Q: What does r2SCAN give for B trapped at a vacancy of N in ZrN (Fm-3m) (B next to 6 Zr) (remark: rough, from a coarse k-mesh)?
A: The V$_{rel}$ is 4.9 Å3.

Task: estimate the LAK on r²SCAN geometries result for a Ga atom (bonded to 4 O at 1.78 to 1.90 Å) in non-crystalline In–Ga–Zn oxide with [In]:[Ga]:[Zn] = 1:4:1 (pristine, quenched model 4) (remark: such values missed their lab check; a learned potential made the glass; the sign means little, as η is near 1).
Answer: C_Q(⁷¹Ga) -22.5 MHz

Q: What does HSE06 ΔSCF on r²SCAN+rVV10 geometries give for a C atom (in a molecule with no bond to the surface; bonded to H and 2 C; one of 4 alike) of intact adsorbed benzotriazole on amorphous SiO2 with 4.1 OH per nm² (coverage 0.69 per nm²) (remark: not checked against measurements; one small patch, and a learned potential made the glass; the surface is metastable, as it has a lower form)?
A: The core-level C 1s binding-energy shift (relative to C bonded to H and 2 C in gaseous benzotriazole, a mean over 4 such atoms) is -0.57 eV.

Task: estimate the r²SCAN ΔSCF on r²SCAN+rVV10 geometries result for a Mo atom (in ClMoO2; bonded to 2 O and Cl, and to 2 W of the surface) of reacted MoO2Cl2 (split into ClMoO2 (on W) and Cl (on W)) on W(110), with half a layer of O in threefold hollows (2×1) (coverage 0.88 per nm²) (remark: its lab check passed, but had no case like this; its calibration, in a metal, may not carry over; other products may be lower; less sure for a transition metal in a compound).
Answer: BE(Mo 3d5/2) relative to the Fermi edge with single-line experimental calibration 229.01 eV

Task: estimate the PBEsol ΔSCF on r²SCAN+rVV10 geometries result for a W atom (bonded to 6 C) of intact adsorbed W(CO)6 on hydroxylated monoclinic ZrO$_2$ ($\bar{1}$11) facet with 4.5 μ-OH groups per nm² (adsorbed at a surface density of 0.75 × 10¹⁴ per cm²) (remark: its lab check passed, but had no case like this; its calibration, in a metal, may not carry over; less sure for a transition metal in a compound).
Answer: binding energy E$_b$ of the tungsten 4f7/2 level with respect to the vacuum level of the surface without adsorbates (calibrated to one measured line) 37.37 eV

Q: What does PBEsol on r²SCAN geometries give for an extra Ir atom in amorphous La2O3 (Fermi level at mid-gap) (remark: not checked against measurements; a learned potential made the glass)?
A: The energetically favored charge state is 1 e.

Q: What does rev-vdW-DF2 give for the surface reaction HCOOH* → HCO* + OH* on the (10$\bar{1}$5) facet of Ru precovered with 1.2 1,3-CHD nm⁻² (1.69 nm² cell, chd: 1,3-cyclohexadiene) (remark: this method missed its lab check on clean surfaces' barriers; any barrier to entering the layer is left out)?
A: The TS energy vs. gas-phase reactant is -0.69 eV.

Task: estimate the binary-encounter-Bethe (BEB) theory on G0W0 levels//ωB97X-D3(BJ) result for gaseous YOCl (name: chlorooxoyttrium) (remark: not checked against measurements).
Answer: electron-impact TICS at 70 eV 11.0 Å², electron-impact TICS at 100 eV 10.6 Å², electron-impact TICS at 200 eV 8.32 Å², electron-impact TICS at 500 eV 4.86 Å² and electron-impact TICS at 1000 eV 2.94 Å²

Task: estimate the r2SCAN result for Mg/Nb co-substituted Pca2₁ Hf$_{0.5}$Zr$_{0.5}$O$_2$ (Mg on 6.25% of cation sites, Nb on 12.5% of cation sites) (zero external stress, random alloy modelled by one Hf$_{13}$Zr$_{13}$Nb$_4$Mg$_2$O$_{64}$ SQS) (remark: not checked against measurements).
Answer: Hill-averaged bulk modulus 188 GPa and Hill-averaged shear modulus 102 GPa

Q: What does r2SCAN give for an O atom (bonded to 3 In and 1 Zn; 2.74 Å from the defect) at an O vacancy with one H 2.5 Å away (charge -1; as H on metal; the missing O was bonded to 4 In; the metals nearest to the vacant site are In at 1.6 Å, In at 1.9 Å, In at 2.4 Å, In at 2.6 Å and Zn at 3.6 Å) in a-InZnO (In:Zn = 2:1) (remark: not checked against measurements; a learned potential made the glass; it may ionize in a larger cell; metals trap two of the electrons, and in HSE06 such forms are almost never as stable as charge +1; without the cell's charged background, about 0.2 eV higher per unit of positive charge; with the core hole its sign may differ)?
A: The O 1s BE shift (initial state only) vs. mean O BE of the defect-free film is 0.03 eV and the ΔE$_B$(O 1s, initial state) with respect to the same site in the defect-free cell is -0.47 eV.

Q: What does r2SCAN give for Al on Ga's site next to a vacancy of Ga in wurtzite GaN (P63mc) (charge -3, C1 symmetry, local vibrational mode: the 2nd highest of 5 found about its light atoms, mostly of atoms other than the defect's Al) (remark: may lie within the host's longitudinal optical band)?
A: The ν$_{harm}$ is 768 1/cm and the harmonic vibrational frequency with one ¹⁴N atom 1.79 Å from the defect's Al replaced by ¹⁵N is 752 1/cm.

Task: estimate the harmonic transition-state theory on rev-vdW-DF2 result for the AlI$_3$* → AlI$_2$* + I* step on a NiAl(110) slab with Al/Ni termination and 3.0 Me-amd per nm² already adsorbed (1.64 nm² cell, Me-amd: N,N'-dimethylacetamidinate) (remark: this method missed its lab check on clean surfaces' barriers; a pose with a barely broken bond is lower; an adsorbed state may be short-lived; it may split as it lands; no saddle, as the path falls straight to the products; may be too fast, as any rise to the separated fragments isn't counted).
Answer: 200 °C forward rate constant, log10(k/s⁻¹) 9.7, 300 °C forward rate constant, log10(k/s⁻¹) 10.0 and 400 °C forward rate constant, log10(k/s⁻¹) 10.2